Calculated properties

crystal, case, theory, remark, "electron-impact ionization rate coefficient (Maxwellian electrons, kT = 2 eV) [m³/s]", "electron-impact ionization rate coefficient (Maxwellian electrons, kT = 3 eV) [m³/s]", "electron-impact ionization rate coefficient (Maxwellian electrons, kT = 5 eV) [m³/s]", "electron-impact ionization rate coefficient (Maxwellian electrons, kT = 10 eV) [m³/s]"
gaseous Pt(NH2)(acac), name: (acetylacetonato)(amido)platinum, binary-encounter-Bethe (BEB) theory on Hartree-Fock orbitals with an ωB97M-V threshold, not checked against measurements, 7.3e-16, 4.9e-15, 2.9e-14, 1.5e-13
gaseous ReO2F, name: fluorodioxorhenium, binary-encounter-Bethe (BEB) theory on G0W0 levels//ωB97X-D3(BJ), not checked against measurements, 1.3e-16, 1.2e-15, 8.6e-15, 5e-14
gaseous CrO2Cl2, name: dichlorodioxochromium, binary-encounter-Bethe (BEB) theory on G0W0 levels//ωB97X-D3(BJ), not checked against measurements, 1.3e-16, 1.5e-15, 1.2e-14, 7.5e-14
gaseous HfF4(NHMe2), name: (dimethylamine)tetrafluorohafnium, binary-encounter-Bethe (BEB) theory on G0W0 levels//ωB97X-D3(BJ), not checked against measurements, 8.7e-17, 1.2e-15, 1.2e-14, 8.1e-14
gaseous CHF3, name: trifluoromethane, binary-encounter-Bethe (BEB) theory on G0W0 levels//ωB97X-D3(BJ), not checked against measurements, 8.8e-18, 1.7e-16, 2.2e-15, 2e-14
gaseous PCl2(OiPr), name: dichloro(isopropoxy)phosphine, binary-encounter-Bethe (BEB) theory on G0W0 levels//ωB97X-D3(BJ), not checked against measurements, 3.4e-16, 3.3e-15, 2.4e-14, 1.3e-13
gaseous SiFClBrI, name: bromochlorofluoroiodosilane, binary-encounter-Bethe (BEB) theory on G0W0 levels//ωB97X-D3(BJ), not checked against measurements, 4e-16, 3.5e-15, 2.3e-14, 1.2e-13
gaseous Ru(PF3)3, name: tris(trifluorophosphine)ruthenium, binary-encounter-Bethe (BEB) theory on G0W0 levels//ωB97X-D3(BJ), not checked against measurements; a ground state's spin is unsure, 6.1e-16, 4.1e-15, 2.5e-14, 1.3e-13
gaseous NbF5(PH3), name: pentafluoro(phosphine)niobium, binary-encounter-Bethe (BEB) theory on G0W0 levels//ωB97X-D3(BJ), not checked against measurements, 7e-17, 9.6e-16, 9.5e-15, 6.8e-14
gaseous VOCl2, name: dichlorooxovanadium, binary-encounter-Bethe (BEB) theory on G0W0 levels//ωB97X-D3(BJ), not checked against measurements, 1.6e-16, 1.7e-15, 1.3e-14, 7.4e-14
gaseous GaCl3(NMe3), name: trichloro(trimethylamine)gallium, binary-encounter-Bethe (BEB) theory on G0W0 levels//ωB97X-D3(BJ), not checked against measurements, 4.2e-16, 4.1e-15, 2.9e-14, 1.6e-13
gaseous Mg(SiMe3)2, name: bis(trimethylsilyl)magnesium, binary-encounter-Bethe (BEB) theory on Hartree-Fock orbitals with an ωB97M-V threshold, not checked against measurements, 1.7e-15, 9.7e-15, 5e-14, 2.3e-13